Relaxed structures from a DFT study of an O vacancy holding one H in amorphous In-Sn-Zn oxide (In:Sn:Zn = 4:1:1)

They can include metastable forms and reference structures, such as a clean host or a free molecule. Learned potentials proposed many of the starting structures, and made any amorphous part.

A periodic cell (HIn40O89Sn10Zn10, charge +1), relaxed in HSE06:
150
Lattice="12.5152 0 0 0 12.5152 0 0 0 12.5152" pbc="T T T"
In 3.28 3.354 0.081
O 6.797 7.392 0.228
Sn 6.795 9.444 0.214
Zn 4.79 6.499 0.402
O 7.617 2.089 0.641
Sn 9.49 11.272 0.558
O 5.127 2.72 0.825
O 4.893 9.603 0.815
In 12.2 2.933 0.925
Zn 9.476 4.841 0.949
O 1.567 7.426 0.856
In 10.579 8.506 0.964
In 3.25 10.94 0.967
O 10.611 0.326 1.076
In 6.257 0.643 1.064
O 10.184 3.11 1.125
O 7.417 11.328 1.102
O 3.479 5.247 1.171
O 1.765 3.272 1.533
In 1.257 5.413 1.529
O 7.565 4.981 1.55
O 1.272 11.367 1.635
O 4.444 12.484 1.678
O 9.483 6.829 1.775
In 6.437 3.414 2.26
Sn 7.402 6.84 2.267
O 7.118 8.891 2.316
O 9.811 10.122 2.336
O 5.293 6.891 2.409
O 11.918 4.974 2.562
O 11.931 8.26 2.604
O 2.982 9.694 2.762
O 12.322 2.071 2.916
In 1.498 8.227 2.909
In 4.979 8.99 2.95
In 10.915 0.545 3.113
O 6.402 1.452 3.158
In 4.072 5.349 3.284
In 7.828 10.667 3.277
O 2.018 6.277 3.421
O 8.904 12.473 3.364
In 1.867 2.417 3.452
In 10.832 6.564 3.463
In 4.658 0.301 3.74
O 3.721 3.254 3.743
In 1.58 11.293 3.674
O 5.663 10.934 3.88
O 2.575 0.522 4.009
O 6.01 4.45 3.979
In 11.207 9.773 4.143
O 7.984 6.601 4.181
O 12.028 11.703 4.223
In 8.119 1.554 4.305
In 11.532 3.576 4.299
O 0.901 9.512 4.58
O 10.426 8.081 4.857
O 4.762 8.35 4.933
O 10.73 1.607 4.995
O 1.034 3.676 4.953
O 8.775 3.322 5.106
O 10.995 5.371 5.105
O 7.897 9.851 5.162
Zn 1.737 5.561 5.324
In 7.453 4.965 5.464
O 3.809 5.439 5.451
O 4.776 1.156 5.66
In 4.479 3.393 5.706
In 8.573 7.979 5.678
In 5.252 10.122 5.941
O 3.246 11.08 5.946
O 8.255 0.713 6.217
O 2.239 7.505 6.18
O 10.462 10.571 6.336
In 11.89 12.207 6.404
O 0.956 0.996 6.524
Sn 4.349 7.081 6.536
In 1.944 9.566 6.483
O 6.354 3.503 6.623
In 2.964 0.562 6.673
Zn 6.342 0.663 6.663
Sn 9.759 2.146 6.718
O 6.316 6.457 6.697
O 8.94 6.184 6.909
In 8.431 11.032 6.877
In 0.811 3.061 7.027
O 11.241 3.461 6.996
O 2.968 2.788 7.095
O 6.374 11.324 7.063
O 0.821 5.276 7.214
In 11.091 5.644 7.194
O 4.744 8.792 7.538
O 0.491 10.744 7.529
O 11.97 7.571 7.697
O 8.111 8.774 7.734
Zn 11.367 9.405 7.702
O 10.655 0.648 7.783
Sn 1.434 7.016 8.055
O 8.679 2.859 8.191
O 3.404 6.347 8.242
Sn 7.55 6.85 8.281
O 6.055 1.286 8.486
O 2.018 8.87 8.528
H 5.076 1.114 8.557
Sn 6.715 3.298 8.588
O 3.489 0.671 8.764
O 8.371 11.586 9.005
O 4.898 3.864 9.077
O 0.94 2.882 9.217
O 7.615 5.018 9.227
In 3.13 2.764 9.287
O 11.082 5.074 9.43
O 10.527 10.05 9.442
In 1.566 10.727 9.476
O 5.983 7.12 9.603
In 4.806 8.924 9.62
O 3.694 10.665 9.71
In 10.331 12.309 9.685
In 8.482 9.517 9.836
In 9.518 3.662 9.944
In 4.331 5.665 9.984
O 1.055 6.626 10.036
O 8.707 7.396 9.977
O 12.487 12.095 10.211
In 7.094 0.26 10.25
Zn 12.496 1.61 10.329
O 7.361 2.478 10.407
In 0.553 4.628 10.355
O 10.504 1.924 10.569
Sn 4.103 12.467 10.617
Zn 10.409 6.476 10.659
O 6.523 9.766 10.727
O 2.723 4.414 10.764
Zn 11.593 9.39 10.879
O 3.724 1.89 11.124
O 1.037 9.536 11.135
In 7.383 6.133 11.173
O 3.737 7.531 11.17
O 8.944 12.392 11.441
O 9.176 5.074 11.528
Sn 1.77 7.768 11.471
O 5.625 5.087 11.644
O 2.555 11.819 11.743
O 11.356 7.684 11.753
Zn 6.339 3.208 11.854
O 0.468 1.518 12.183
O 8.806 9.484 12.231
O 0.139 4.704 12.335
In 0.341 11.996 12.424
Zn 9.477 1.725 12.466
O 11.287 10.49 12.496
